TaWS4 in P-6m2 by vdW-DF-cx (remark: doubtful: it includes the strain energy of another functional's geometry) -> formation energy -1.14 eV/atom
ZrHfN2 in P-6m2 by PET-OMAD-S (machine-learned potential) -> formation energy -1.93 eV/atom